Calculated properties

compound, symmetry, method, remark, result
CsGaTe2, I4/mcm, r²SCAN+rVV10, -, weighted surface energy of the Wulff shape 0.28 J/m2; relative area of the most exposed facet family in the Wulff construction 42 %; flatness of the crystal's equilibrium form 1; elongation of the equilibrium morphology 1.22; Wulff crystal sphericity 0.96; E_form (5 nm NP) -0.782 eV atom⁻¹
AuCo2Se4, "Fd-3m, no. 227", r²SCAN+rVV10, with most of the surface rearranged, weighted surface energy of the Wulff shape 0.92 J/m2; flatness of the crystal's equilibrium form 1; elongation of the equilibrium morphology 1; Wulff crystal sphericity 0.96; E_form (5 nm NP) -0.140 eV atom⁻¹
Cd2Ti2N, "P-3m1, no. 164", r2SCAN, -, weighted surface energy of the Wulff shape 1.20 J/m2; relative area of the most exposed facet family in the Wulff construction 41 %; flatness of the crystal's equilibrium form 1.46; elongation of the equilibrium morphology 1; E_form (5 nm NP) -0.747 eV atom⁻¹
CoFe4Sb4, "I4/m, no. 87", r2SCAN, -, weighted surface energy of the Wulff shape 0.49 J/m2; relative area of the most exposed facet family in the Wulff construction 77 %; flatness of the crystal's equilibrium form 1; elongation of the equilibrium morphology 2.75; Wulff crystal sphericity 0.78; E_form (5 nm NP) 0.166 eV atom⁻¹
Nb5HfGe6Sb5Te, "P4mm, no. 99", r2SCAN, -, weighted surface energy of the Wulff shape 0.59 J/m2; relative area of the most exposed facet family in the Wulff construction 68 %; flatness of the crystal's equilibrium form 4.54; elongation of the equilibrium morphology 1; Wulff crystal sphericity 0.65; E_form (5 nm NP) -0.276 eV atom⁻¹
V2Ta3AgO13, "R-3c, no. 167", r²SCAN+rVV10, with most of the surface rearranged, weighted surface energy of the Wulff shape 0.85 J/m2; relative area of the most exposed facet family in the Wulff construction 46 %; flatness of the crystal's equilibrium form 1.98; elongation of the equilibrium morphology 1; E_form (5 nm NP) -2.555 eV atom⁻¹
Ga2Zn2CuLiSi6S6, "C2/m, no. 12", r²SCAN+rVV10, -, weighted surface energy of the Wulff shape 0.61 J/m2; relative area of the most exposed facet family in the Wulff construction 60 %; flatness of the crystal's equilibrium form 2.85; elongation of the equilibrium morphology 1.11; Wulff crystal sphericity 0.74; E_form (5 nm NP) -0.479 eV atom⁻¹
Ga9Nb4Ti4Li2Na, "P4/nmm, no. 129", r²SCAN+rVV10, -, weighted surface energy of the Wulff shape 0.54 J/m2; relative area of the most exposed facet family in the Wulff construction 76 %; flatness of the crystal's equilibrium form 6.1; elongation of the equilibrium morphology 1; Wulff crystal sphericity 0.56; E_form (5 nm NP) -0.251 eV atom⁻¹